First-principles data

rev-vdW-DF2 run on the reaction 6 AlH3(N(CH3)3)(g) + PtF6(g) → Pt(s) + 6 AlF(g) + 6 N(CH3)3(g) + 9 H2(g) (remark: this method missed its lab check, putting depositions too far uphill) finished: E_elec(products) − E_elec(reactants) = -8.14 eV, reaction Gibbs energy at 200 °C with all gaseous species at partial pressures of 1 bar = -17.64 eV, reaction Gibbs energy at 300 °C with all gaseous species at partial pressures of 1 bar = -19.48 eV, reaction Gibbs energy at 400 °C with all gaseous species at partial pressures of 1 bar = -21.32 eV
PBEsol on HSE06 geometries run on monoclinic HfO2 (P21/c), S on O's site next to Sn on Hf's site, charge -1, spin 1/2, on the O site with 3 Hf at a mean 2.08 Å, about C1 symmetry, nucleus: O with 2 Hf at 2.01 to 2.09 Å and 1 Sn at 2.04 Å, 2.04 Å from the atom with the most spin (remark: this charge is never the stable one) finished: ¹⁷O isotropic hyperfine coupling constant = -39.1 MHz, axial component of the ¹⁷O hyperfine tensor, (A∥ − A_iso)/2 = -5.93 MHz, eQV_zz/h at the ¹⁷O nucleus = -1.96 MHz, spin-up minus spin-down electron count in the atom's Voronoi cell = 0.042 electrons
PBEsol on rescaled r2SCAN geometries run on BeO (P63mc), cleavage on the (10-10) plane, wurtzite structure, cut between atomic planes 1.56 Å apart, with Be and O outermost on both sides (remark: not checked against measurements) finished: Griffith work of fracture after relaxation in a 1×1 in-plane cell (both fracture surfaces together) = 2.93 J/m², sum of the unrelaxed surface energies of the two cleavage faces (γ1 + γ2) = 4.69 J/m², maximum traction under rigid separation (estimated at the r2SCAN peak-traction opening) = 40.2 GPa
DFT (PBEsol) run on monoclinic (P21/c) HfO2 with La on 12.5% of the cation sites, Si on 6.25% of the cation sites and compensating vacancies on 3.12% of the O sites, stress-free, one quasi-random Hf26La4Si2O62 cell (remark: not checked against measurements; a more distorted form of the stress-free monoclinic phase is lower) finished: calculated Eg (counting any defect levels) = 3.9 eV
LAK ΔSCF on r2SCAN geometries run on InGaZnO4 quenched into the amorphous state at 3 K ps⁻¹, O atom (neighbours Ga at 1.83 Å (which has 4 O), Zn at 2.11 Å (5 O), In at 2.24 Å (6 O), In at 2.33 Å (6 O)), non-defective cell, melt-quench realization 6 (remark: not checked against measurements; a learned potential made the glass) finished: O 1s XPS binding energy shift vs. the mean over O atoms in the defect-free film = -0.04 eV
CCSD(T)//ωB97X-D3(BJ) run on gas-phase oxidative addition IrCp + NH3 → IrH(NH2)Cp (remark: the same calculation in ωB97M-V missed its lab check on activation energies; strong spin-orbit coupling is left out; its basis overbinds saddles with such heavy atoms, so the barrier is probably too low) finished: enthalpy barrier at 298 K with respect to the free reactants on the triplet potential energy surface = -82.4 kJ/mol
RPBE at r2SCAN's lattice run on wurtzite GaN (No. 186), (B_Ga–F_i) defect complex, charge -1, C3v symmetry, local vibrational mode: the highest of 7, shared by the defect's B and F finished: wave number within the harmonic approximation = 1125 cm⁻¹
PBEsol ΔSCF on r2SCAN+rVV10 geometries run on (0001) face of beta-Si3N4 bearing 6.0 NH2 and 6.0 NH species per square nanometre, Sb atom (in C4H10O2Sb; bonded to 2 O, and to N of the surface) of the adsorbed product of the step N-H* + Sb(OEt)3 → N-Sb(OEt)2* + EtOH, surface concentration Γ = 0.67 nm⁻² (remark: its lab check passed, but had no case like this; its calibration, in a metal, may not carry over; the product may have lower forms; less sure, as electrons probably drifted into a level that the hole pulls down) finished: EB(Sb 3d5/2) (adsorbate-free surface E_vac = 0, calibrated to one experimental line) = 533.98 eV
r2SCAN with HSE06 band edges run on rhombohedral AlLaO3, Ag_i center, Δμi = 0 for all elements, relative to the elemental phases (remark: a lower state may be missing; not checked against measurements) finished: formation energy (EF = Eg/2) = 8.11 eV, most stable charge state with the Fermi level at midgap = 1 e
RPBE//rev-vdW-DF2 run on Si3H8 adsorbed on Si-terminated C54-TiSi2(111) precovered with 5.9 I per nm², 1.36 nm² cell (remark: the same calculation in rev-vdW-DF2 missed its lab check on clean surfaces; it may split as it lands; the layer has a lower arrangement that the search missed) finished: surface binding energy of the adsorbate, Eb (negative if bound) = 0.46 eV
ωB97M-V//ωB97X-D3(BJ) run on gas-phase dissociation MgCp(OSiMe3)⁺ (rearranged) → MgCp + OSiMe3⁺ (rearranged) (remark: not checked against measurements) finished: D(0 K) = 2.45 eV
ωB97X-D3(BJ) run on transition state of the gas-phase abstraction Al(CH3CH(CH3)O)(CH3)2 + H → Al(CH3CH(CH2)O)(CH3)2 + H2, S = 1/2 pathway finished: C-H distance (breaking bond) = 1.42 Å, C-H Mayer bond order (breaking bond) = 0.42, interatomic distance of the nascent H-H bond = 0.93 Å, Mayer bond order for the newly forming hydrogen–hydrogen bond = 0.52